Simulation summary

HSE06 on r2SCAN+rVV10 geometries gives a freestanding HfO2 membrane with (100) faces and 8 cation layers, derived from the tetragonal P42/nmc polymorph (indices based on a 3.6 × 3.6 × 5.2 Å unit cell, -1.5% in-plane biaxial strain, no adsorbates) (remark: not checked against measurements) an energy of the corresponding bulk at the same strain with respect to unstrained monoclinic (P21/c) bulk of 172.8 meV per cation.